Formula; Symmetry; Method; Result
Hf3CuAu2Zn3; P-62m; r²SCAN; "unscreened plasma energy of free electrons 3.05 eV; least unscreened plasma energy over polarisations 0.90 eV; lowest plasmon 13.81 eV; plasmonic quality −ε1/ε2 at 633 nm 0.04; sunlight absorbed by an opaque piece 43 %; daylight through a 10 nm film 22 %"
tetragonal La2Ca4Sb3O2; I4/mmm, No. 139; r2SCAN+rVV10; "shear modulus 37.3 GPa; Young's modulus 92.6 GPa; Poisson ratio 0.24; density 4.88 g/cm³; hydrostatic bulk modulus 59.6 GPa; universal anisotropy index 0.61"
orthorhombic FeCr5V6; Immm, No. 71; r²SCAN; "resistivity times mean free path along worst axis 10.2 ×10⁻¹⁶ Ω m²; spin polarisation of current -27 %"
tetragonal GaMgBaGe2; I-4m2, No. 119; r²SCAN; "absorption of a small sphere in water (400 to 700 nm) 10 μm²/μm³; absorption of a small sphere in water (700 to 1350 nm) 6.4 μm²/μm³"
RbBaAg2Te4; I4mm; r2SCAN+rVV10; "unscreened plasma energy of free electrons 4.43 eV; least unscreened plasma energy over polarisations 0.10 eV; lowest plasmon 2.12 eV; width of clear window above plasmon 0.19 eV; sunlight absorbed by an opaque piece 51 %; daylight through a 10 nm film 88 %"
LaCoPO; P4/nmm; r²SCAN; mean interband ε2 from 800 to 2500 nm 4.3
Mg2PtAl3; P63/mmc; r²SCAN; "states at the Fermi level per eV per atom of its element (Pt 5d) 0.12; states at the Fermi level per eV per atom of its element (Al 3p) 0.28"
CaCdUF8; I-4m2; r2SCAN+U; "sizes of spin moments (with spin-orbit coupling, U) 1.62 μB; net spin moment (with spin-orbit coupling) 1.90 μB per formula unit"
Tl5Se2I; I4/mcm; r2SCAN+rVV10; "mean Bader basin volume (Tl) 30.0 Å³; mean Bader basin volume (Se) 31.4 Å³; mean Bader basin volume (I) 41.2 Å³"
orthorhombic FeFr2Se2; Ibam, No. 72; r2SCAN+rVV10; "nearest neighbours (Fe–Se) 2.48 Å; nearest neighbours (Fr–Se) 3.58 Å"
MnNb3Se6; P6322; r²SCAN; bulk modulus 65 GPa
Zr2VCo2; Immm; r²SCAN; "colour CIELAB (L*) 83; colour CIELAB (a*) 1; colour CIELAB (b*) 5; colour CIELAB (C*) 5"
Mg3Pd2Ga2; R-3m; r²SCAN; "colour CIELAB (L*) 81; colour CIELAB (a*) 5; colour CIELAB (b*) 3; colour CIELAB (C*) 6"
tetragonal Sn2La4Sb; I-42d, No. 122; r²SCAN; energy of formation -1.06 eV/atom
tetragonal Au4MnHf; P4/mmm, No. 123; r²SCAN; "interband ε2 (3 eV) 13; interband ε2 (5 eV) 11"
orthorhombic Pd3BiO6; Cmmm, No. 65; r²SCAN; "field gradient Vzz (Bi) 8.12 ×10²¹ V/m²; field gradient's asymmetry (Bi) 0.39; quadrupole coupling size (Bi) 82.9 MHz; highest NQR line (Bi) 13.6 MHz"
orthorhombic SnAg5Ba6; Immm, No. 71; r²SCAN; mean interband ε2 from 800 to 2500 nm 23
cubic Ga2Nb3C; P4132, No. 213; r²SCAN; volume 14.7 Å³/atom
Sr2Zn4Ga3Ge; P-4m2; r²SCAN; "electrons per atom (filled shells, Zn 3d) 9.9; band centre from the Fermi level (filled shells, Zn 3d) -7.46 eV; electrons per atom (filled shells, Ga 4s) 1.6; band centre from the Fermi level (filled shells, Ga 4s) -6.19 eV; electrons per atom (filled shells, Ga 4p) 3.1; band centre from the Fermi level (filled shells, Ga 4p) -2.34 eV"
Ba2IrPtN; P4/mmm; r2SCAN+rVV10; "quadrupole coupling size (N) 2.33 MHz; highest NQR line (N) 1.75 MHz"
NdFe2Si2; I4/mmm; r²SCAN; "Curie temperature without 4f moments 857 K; mean field temperature without 4f moments 1430 K; Curie Weiss temperature without 4f moments 1430 K; magnon bandwidth 644 meV"
tetragonal SnZnAg2Te4; I-4, No. 82; r2SCAN+rVV10 shifted to the HSE06 gap; "refractive index at 589 nm (across c) 3.04; refractive index at 589 nm (along c) 2.83"
tetragonal In7Ba2Ge; P-4m2, No. 115; r²SCAN; "field gradient Vzz (Ba) 1.72 ×10²¹ V/m²; field gradient's asymmetry (Ba) 0.68; quadrupole coupling size (Ba) 9.82 MHz; highest NQR line (Ba) 5.28 MHz; field gradient Vzz (Ge) -9.92 ×10²¹ V/m²; field gradient's asymmetry (Ge) 0.00"
Fe6CoPd12; R-3; r²SCAN; energy of formation -0.10 eV/atom